Simulation summary

## MgMnVS$_{4}$ [Imm2]
r²SCAN results
remark: without LO-TO splitting
ω$_{max}$(Γ): 380 cm^-1

## TaCoGe [F$\bar{4}$3m]
r²SCAN results
remark: without LO-TO splitting
ω$_{max}$(Γ): 284 cm^-1

## FeIn$_{2}$AlO$_{6}$ [R3], at 300 K
r2SCAN+U results
median mean free path of heat carriers: 97 nm
median group speed of heat-conducting phonon modes: 3.7 km/s
median relaxation time of heat-carrying phonons: 24 ps

## CaZrF$_{6}$ [Cmme]
HSE06 results
electronic contribution to the dielectric constant: 2.32
refr. index: 1.52
double refraction: 0.005
reflectance in the transparent region below the gap: 0.043
electronic polarisability: 7.48 Å³ per formula unit